Calculated properties

Ru(0001), with a quarter layer of O in hcp hollows (2×2), band of the antisymmetric deformation of CH3 bonded to N (mixed with the umbrella of CH3 bonded to N; the highest in wavenumber of 3 such; one mode per cell) at the reacting site after the step SiMe3(NMe2) → SiMe3* + NMe2*, 1.0 nm² cell by rev-vdW-DF2 (remark: such values missed their lab check in r2SCAN+rVV10; the product may have lower forms) → harmonic wavenumber 1490 cm-1
a-In–Ga–Zn–O with cation ratio In:Ga:Zn = 2:1:3, O atom (bonded to 1 In, 1 Ga and 2 Zn; 2.54 Å from the defect) at interstitial H (charge -1; as H on metal; nearest metals Zn at 1.7 Å, Zn at 1.7 Å, Zn at 2.6 Å, Zn at 2.7 Å and Zn at 3.0 Å) by HSE06 on r2SCAN geometries (remark: such values missed their lab check; a learned potential made the glass; usually not the lowest form at this charge; includes a lasting rearrangement of the glass) → quadrupole coupling C_Q of ¹⁷O -2.90 MHz
α-cristobalite SiO2(101) surface with 4.9 single silanol groups per nm², O atom (in C5H15N2O3Sn; bonded to C and O) of the adsorbed product of the step O-SnMe(NMe2)2* + O3 → O-Sn(NMe2)2(OOOMe)* (earlier: SnMe(NMe2)3 binds at O-H and loses NMe2 as HNMe2), areal coverage of 0.61 per square nanometer by HSE06 ΔSCF on r2SCAN+rVV10 geometries (remark: not checked against measurements; the product may have lower forms) → core-level O 1s binding-energy shift (relative to O bonded to O in gaseous O3) -1.97 eV
clean (-111) face of HfO2 in the monoclinic phase, Si atom (in SiH3; bonded to 3 H, and to O of the surface) of reacted SiH3Cl (split into SiH3 (on O) and Cl (on Hf)), areal coverage of 0.76 per square nanometer by PBEsol ΔSCF on r2SCAN+rVV10 geometries (remark: not checked against measurements; other products may be lower) → core-level Si 2p3/2 binding-energy shift (relative to Si bonded to 3 H and Cl in gaseous SiH3Cl) -1.51 eV